Simulation summary

HSE06-D3//r²SCAN+rVV10 run on pyrrole adsorbed on amorphous Si2N2O with 1.7 NH2, 3.4 OH and 3.4 NH per nm², coverage 0.85 per nm², intact (remark: not checked against measurements; one small patch, and a learned potential made the glass; the surface is metastable, as it has a lower form) finished: adsorption energy, negative when adsorption is favourable = -0.77 eV
ωB97M-V//r²SCAN+rVV10 run on Co(EtCp)2 adsorbed on hydroxylated α-Al2O3(0001), with 15.3 bridging OH per nm², molecularly adsorbed at 0.73 per nm² (remark: not checked against measurements) finished: adsorption energy, negative when adsorption is favourable = -1.10 eV
HSE06-D3//r²SCAN+rVV10 run on atomic O adsorbed on hydroxylated hexagonal La2O3(0001), with 10.0 OH per nm², areal density of adsorbates: 0.83 nm⁻² (remark: not checked against measurements; one of several forms of this termination; the surface is metastable, as it has a lower form; a bond of the surface opens) finished: adsorption energy, negative when adsorption is favourable = -0.99 eV, ΔE_ads relative to ½ O₂(g) = 1.73 eV
r²SCAN+rVV10//rev-vdW-DF2 run on cyclo[CH(SiCl3)CHCHCHCH] adsorbed on Si-terminated Mo3Si(110) (remark: the same calculation in rev-vdW-DF2 missed its lab check) finished: surface binding energy of the adsorbate, Eb (negative if bound) = -0.82 eV, formation energy with HCl(g), SiH₄(g), CH₄(g) and H₂(g) as reference species = 3.26 eV
HSE06-D3//r²SCAN+rVV10 run on adsorbed OH on Si(111):H with every surface Si site bearing one H, molecularly adsorbed at 0.87 per nm² (remark: not checked against measurements; a bond of the surface opens) finished: adsorption energy, negative when adsorption is favourable = -2.03 eV
r²SCAN+rVV10 run on HBr adsorbed on TiN(111) whose next N layer is made up entirely of O, with one H per three O, attached to O, molecularly adsorbed at 1.08 per nm² (remark: not checked against measurements; an idealized termination; at best metastable, as a reacted form is lower in r2SCAN+rVV10) finished: adsorption energy, negative when adsorption is favourable = -0.29 eV
rev-vdW-DF2 run on BHCl₂ on Mo(111) (remark: this method missed its lab check) finished: surface binding energy of the adsorbate, Eb (negative if bound) = -2.50 eV, formation energy relative to HCl(g), BH₃(g) and H₂(g) = -4.29 eV
rev-vdW-DF2 run on CH₃CHCH₂ on Si-terminated TaSi₂(101̄2) (remark: this method missed its lab check) finished: surface binding energy of the adsorbate, Eb (negative if bound) = -1.02 eV, E_f (vs. CH₄(g), H₂(g)) = 1.81 eV
rev-vdW-DF2//r²SCAN+rVV10 run on adsorbed HF on unpassivated Ge(100) with a p(2×2) buckled-dimer reconstruction, molecularly adsorbed at 0.78 per nm² (remark: the same calculation in r2SCAN+rVV10 missed its lab check) finished: adsorption energy, negative when adsorption is favourable = -0.25 eV
r²SCAN+rVV10//rev-vdW-DF2 run on CH₃CH(CH₃)NH₂ on Si-terminated CoSi₂(111) (remark: the same calculation in rev-vdW-DF2 missed its lab check) finished: surface binding energy of the adsorbate, Eb (negative if bound) = -1.47 eV, formation energy relative to CH₄(g), NH₃(g) and H₂(g) = 0.87 eV
optB88-vdW//rev-vdW-DF2 run on Ni(EtCp)2 adsorbed on Ni/Si-terminated NiSi(111) precovered with 2.6 Si per nm², 1.54 nm² surface supercell (remark: the same calculation in rev-vdW-DF2 missed its lab check on clean surfaces) finished: surface binding energy of the adsorbate, Eb (negative if bound) = -1.92 eV, change in E_ads with respect to the pristine surface (positive = less strongly bound) = 0.29 eV
ωB97M-V//r²SCAN+rVV10 run on BuOH adsorbed on α-cristobalite SiO2(101) with 4.9 single silanols per nm², molecularly adsorbed at 0.61 per nm² (remark: the same calculation in r2SCAN+rVV10 missed its lab check) finished: adsorption energy, negative when adsorption is favourable = -0.95 eV
RPBE-D3//r²SCAN+rVV10 run on NH3 adsorbed on chlorinated monoclinic HfO2(-111), with 2.3 terminal Cl and 6.9 bridging Cl per nm², coverage 0.76 per nm², intact (remark: not checked against measurements) finished: adsorption energy, negative when adsorption is favourable = -0.50 eV
ωB97M-V//r²SCAN+rVV10 run on trifluoroacetylacetone (enol) adsorbed on hydroxylated monoclinic ZrO2(-111), with 4.5 bridging OH per nm², coverage 0.75 per nm², intact (remark: not checked against measurements; at best metastable, as a reacted form is lower in r2SCAN+rVV10; a bond of the surface opens) finished: adsorption energy, negative when adsorption is favourable = -1.87 eV
r²SCAN+rVV10 run on SiMe3(OEt) adsorbed on hydroxylated anatase TiO2(001), with 4.7 terminal OH per nm², molecularly adsorbed at 0.78 per nm² (remark: not checked against measurements; the real surface's reconstruction is left out) finished: adsorption energy, negative when adsorption is favourable = -0.93 eV
ωB97M-V//r²SCAN+rVV10 run on CH3F adsorbed on a free monolayer of MoS2, coverage 0.72 per nm², intact (remark: not checked against measurements) finished: adsorption energy, negative when adsorption is favourable = -0.21 eV